First-principles data

According to MACE-MPA-0 (machine-learned potential), V₂TaSi₂ in P4/mbm has an elastic constant C44 of 122.5 GPa, a Poisson's ratio (Hill average) of 0.257, a longitudinal speed of sound in a polycrystal of 6.551 km/s, a transverse speed of sound in a polycrystal of 3.746 km/s and an elastic Debye temperature of 514.9 K. At the MACE-MPA-0 (machine-learned potential) level, Na₂AgPO₄ in I4̄2m shows an elastic constant C44 of 22.77 GPa, a Poisson's ratio (Hill average) of 0.365, a longitudinal speed of sound in a polycrystal of 4.784 km/s, a transverse speed of sound in a polycrystal of 2.208 km/s and an elastic Debye temperature of 305.7 K. According to AM05, LiZnGe in F-43m has an elastic constant C44 of 3.07 GPa, a Poisson's ratio (Hill average) of 0.468, a longitudinal speed of sound in a polycrystal of 3.238 km/s, a transverse speed of sound in a polycrystal of 0.796 km/s and an elastic Debye temperature of 107.2 K. According to DFT (PBEsol), Cu₂ScAlO₄ in R3̄m (superlattice with a 1 + 1 repeat) has an elastic constant C44 of 25.93 GPa, a Poisson's ratio (Hill average) of 0.342, a longitudinal speed of sound in a polycrystal of 6.972 km/s, a transverse speed of sound in a polycrystal of 3.418 km/s and an elastic Debye temperature of 509.6 K. According to PET-OMAD-S (machine-learned potential), CdZn₃Si₂O₈ in R3̄m has an elastic constant C44 of 55.97 GPa, a Poisson's ratio (Hill average) of 0.346, a longitudinal speed of sound in a polycrystal of 6.931 km/s, a transverse speed of sound in a polycrystal of 3.367 km/s and an elastic Debye temperature of 518.9 K. At the PET-MAD-S 1.6 (machine-learned potential) level, Cd₂HgSe₂Te in P3m1 shows an elastic constant C44 of 12.46 GPa, a Poisson's ratio (Hill average) of 0.352, a longitudinal speed of sound in a polycrystal of 3.145 km/s, a transverse speed of sound in a polycrystal of 1.503 km/s and an elastic Debye temperature of 160.1 K. At the MACE-MPA-0 (machine-learned potential) level, TaCrC in P3m1 shows an elastic constant C44 of 76.99 GPa, a Poisson's ratio (Hill average) of 0.309, a longitudinal speed of sound in a polycrystal of 5.558 km/s, a transverse speed of sound in a polycrystal of 2.924 km/s and an elastic Debye temperature of 426.1 K. At the DFT (PBEsol) level, BaSr₂SnO in P4/mmm shows an elastic constant C44 of 30.86 GPa, a Poisson's ratio (Hill average) of 0.207, a longitudinal speed of sound in a polycrystal of 4.135 km/s, a transverse speed of sound in a polycrystal of 2.514 km/s and an elastic Debye temperature of 271.8 K. At the DFT (PBEsol) level, IrPTe in P2₁3 shows an elastic constant C44 of 88.97 GPa, a Poisson's ratio (Hill average) of 0.245, a longitudinal speed of sound in a polycrystal of 5.457 km/s, a transverse speed of sound in a polycrystal of 3.171 km/s and an elastic Debye temperature of 398.1 K. According to vdW-DF2, Ba₂LaTaSe₆ in R3̄ has an elastic constant C44 of 4.34 GPa. According to PET-MAD-S 1.6 (machine-learned potential), Cs₂K₂CdP₂ in R3̄m has an elastic constant C44 of 3.51 GPa, a Poisson's ratio (Hill average) of 0.307, a longitudinal speed of sound in a polycrystal of 2.958 km/s, a transverse speed of sound in a polycrystal of 1.561 km/s and an elastic Debye temperature of 150.7 K. According to PET-OMAD-S (machine-learned potential), In2B2P3Sb in R3m has an elastic constant C44 of 32.68 GPa, a Poisson's ratio (Hill average) of 0.295, a Vickers hardness (empirical estimate) of 5.822 GPa, a longitudinal speed of sound in a polycrystal of 5.194 km/s, a transverse speed of sound in a polycrystal of 2.802 km/s and an elastic Debye temperature of 344.8 K.